DFT results

Calculations on chalcopyrite zinc silicon diphosphide in I$\bar{4}$2d, tetragonal (temperature: 300) with r2SCAN yield a r2SCAN-BTE phonon thermal conductivity at 300 K, maximised over all directions of 27.95 W m-1 K-1, a κ$_{L}$ (avg., isotopically pure, 300 K, r2SCAN-BTE) of 28.66 W m-1 K-1, a Γ$_{4ph}$/Γ$_{total}$ of heat-carrying phonons at 300 K (r2SCAN, BTE) of 5.9 %, a κ-weighted median phonon MFP (r2SCAN, BTE, 300 K) of 516.4 nm, a lattice thermal conductivity along the a axis at 300 K from the Boltzmann transport equation with r2SCAN of 27.57 W m-1 K-1 and a lattice thermal conductivity along the b axis at 300 K (BTE, r2SCAN) of 27.57 W m-1 K-1. With r²SCAN+rVV10, we obtain for Ga3Ge2As3H4Cl4 in P3m1 a density of 3.50 g cm⁻³, an E$_{hull}$ (compound itself excluded from the hull) of 48 meV atom⁻¹ and a cohesive energy of the solid of 3.06 eV atom⁻¹. With r2SCAN, we obtain for Li2 N7 Ti5 in C2/m, monoclinic a density of 4.49 g cm⁻³, an E$_{hull}$ (compound itself excluded from the hull) of -1 meV atom⁻¹, a cohesive energy of the solid of 5.98 eV atom⁻¹ and an electronic density of states at the Fermi level N(E$_{F}$) of 0.19 per eV per atom. Calculations on As1 O5 Ta1 in Cc, monoclinic with r2SCAN yield a static ε$_{r}$ of 30.7. Calculations on WAs$_{2}$ (tungsten diarsenide) in C2/m, monoclinic (spin-restricted) with HSE06 yield a heat of formation of -0.10 eV atom⁻¹. With r2SCAN, we obtain for C8 Mg1 Si8 in R$\bar{3}$m, rhombohedral a bulk modulus of 206 GPa. Calculations on CuO (copper(II) oxide) in P4/mbm, tetragonal with r²SCAN+U yield a heat of formation of -0.76 eV atom⁻¹. In experiments on CuO (tenorite, C2/c), the formation enthalpy is -156.1 kJ/mol (298.15 K). Calculations on Cu (copper) with r2SCAN yield a λ⟨ω²⟩ of 55 meV² and a logarithmic average phonon frequency ω$_{log}$ in r2SCAN, including any spin-orbit correction of 18.7 meV. Calculations on Be2SiC2 in P63mc with r2SCAN yield a mean atomic volume of 8.5 Å3/atom. With Boltzmann equation in PET-MAD, on a structure that the potential relaxed and DFT didn't, we obtain for Br1 Mg1 N1 Zn1 in Pbca, orthorhombic (temperature: 300) a fractional contribution of the wave-like channel to κ$_{ph}$ at T = 300 K from the BTE using a machine-learning potential (MLP) of 33.27 %, a τ$_{4ph}$⁻¹/τ$_{tot}$⁻¹ for heat-carrying phonons at T = 300 K (machine-learned potential, Boltzmann equation) of 10.7 %, a phonon MFP at 50% of cumulative κ$_{L}$ at 300 K from the Boltzmann transport equation with an MLIP of 11.6 nm, a κ$_{lat}$ (a axis, 300 K, MLIP-BTE) of 1.35 W m-1 K-1, a κ$_{L}$ along b at 300 K (BTE, MLIP) of 1.12 W m-1 K-1 and a c-axis κ$_{lat}$ at 300 K from Boltzmann transport with a machine-learned force field of 1.10 W m-1 K-1. Calculations on defect chalcopyrite CdGa2Te4 in I-4 with r2SCAN yield a r2SCAN electronic dielectric constant of 8.70. Calculations on zinc-blende SnSi (temperature: 300) with r²SCAN+rVV10 yield a r2SCAN-BTE phonon thermal conductivity at 300 K, maximised over all directions of 79.50 W m-1 K-1, a κ$_{L}$ (avg., isotopically pure, 300 K, r2SCAN-BTE) of 100.85 W m-1 K-1, a Γ$_{4ph}$/Γ$_{total}$ of heat-carrying phonons at 300 K (r2SCAN, BTE) of 17.4 %, a κ-weighted median phonon MFP (r2SCAN, BTE, 300 K) of 763.9 nm, a lattice thermal conductivity along the a axis at 300 K from the Boltzmann transport equation with r2SCAN of 79.50 W m-1 K-1 and a lattice thermal conductivity along the b axis at 300 K (BTE, r2SCAN) of 79.50 W m-1 K-1.